{"compound": "Ti₂Li₂O₅", "space_group": "No. 12", "method": "DFT-r2SCAN", "mean Bader charge (Li) [e]": 0.90, "mean Bader charge (Ti) [e]": 2.27, "mean Bader charge (O) [e]": -1.27}
{"compound": "Fe₉Nb₂La", "space_group": "No. 166", "method": "DFT-r2SCAN", "mean Bader charge (La) [e]": 1.26, "mean Bader charge (Nb) [e]": 0.88, "mean Bader charge (Fe) [e]": -0.34}
{"compound": "Al₇Au₂Zr₃", "space_group": "No. 166", "method": "DFT-r2SCAN", "mean Bader charge (Zr) [e]": 1.20, "mean Bader charge (Au) [e]": -2.41, "mean Bader charge (Al) [e]": 0.17}
{"compound": "AlCo₂Ge", "space_group": "No. 123", "method": "DFT-r2SCAN", "mean Bader charge (Co) [e]": -0.99, "mean Bader charge (Al) [e]": 1.96, "mean Bader charge (Ge) [e]": 0.03}
{"compound": "AlNi₄Hf₂Si₃", "space_group": "No. 115", "method": "DFT-r2SCAN", "mean Bader charge (Hf) [e]": 1.77, "mean Bader charge (Ni) [e]": -1.26, "mean Bader charge (Al) [e]": 1.97, "mean Bader charge (Si) [e]": -0.16}
{"compound": "Pb₃As₂O₈", "space_group": "No. 166", "method": "DFT-r2SCAN", "mean Bader charge (Pb) [e]": 1.51, "mean Bader charge (As) [e]": 2.79, "mean Bader charge (O) [e]": -1.26}
{"compound": "HgCdSe2", "space_group": "Pmn21", "method": "r2SCAN+rVV10", "mean Bader charge (Hg) [e]": 0.44, "mean Bader charge (Cd) [e]": 0.81, "mean Bader charge (Se) [e]": -0.62}
{"compound": "Bi₃As", "space_group": "No. 25", "method": "r2SCAN+rVV10", "mean Bader charge (Bi) [e]": 0.18, "mean Bader charge (As) [e]": -0.54}
{"compound": "K2Ag2Te3", "space_group": "Cmcm", "method": "r2SCAN+rVV10", "mean Bader charge (K) [e]": 0.79, "mean Bader charge (Ag) [e]": 0.09, "mean Bader charge (Te) [e]": -0.59}
{"compound": "AlAuPt₆", "space_group": "No. 123", "method": "DFT-r2SCAN", "mean Bader charge (Pt) [e]": -0.38, "mean Bader charge (Au) [e]": 0.03, "mean Bader charge (Al) [e]": 2.25}
{"compound": "CdCaCs₂Cl₆", "space_group": "No. 225", "method": "r2SCAN+rVV10", "mean Bader charge (Cs) [e]": 0.88, "mean Bader charge (Ca) [e]": 1.58, "mean Bader charge (Cd) [e]": 1.25, "mean Bader charge (Cl) [e]": -0.77}
{"compound": "IrNi₂Mo", "space_group": "No. 119", "method": "DFT-r2SCAN", "mean Bader charge (Mo) [e]": 0.97, "mean Bader charge (Ni) [e]": -0.07, "mean Bader charge (Ir) [e]": -0.84}
{"compound": "Ga₅Rh₃", "space_group": "No. 2", "method": "DFT-r2SCAN", "mean Bader charge (Rh) [e]": -0.80, "mean Bader charge (Ga) [e]": 0.48}
{"compound": "Sr2AgSi3", "space_group": "Fmmm", "method": "DFT-r2SCAN", "mean Bader charge (Sr) [e]": 1.39, "mean Bader charge (Ag) [e]": -0.69, "mean Bader charge (Si) [e]": -0.70}
{"compound": "Cu₅TiSc₄", "space_group": "No. 123", "method": "DFT-r2SCAN", "mean Bader charge (Sc) [e]": 1.49, "mean Bader charge (Ti) [e]": 1.19, "mean Bader charge (Cu) [e]": -1.43}
{"compound": "Au₂Ca₅Sb", "space_group": "No. 140", "method": "DFT-r2SCAN", "mean Bader charge (Ca) [e]": 1.30, "mean Bader charge (Au) [e]": -2.07, "mean Bader charge (Sb) [e]": -2.36}